Calculated properties

## HfZn₅ (Cmmm)
r²SCAN+SOC results
volume: 15.3 Å³/atom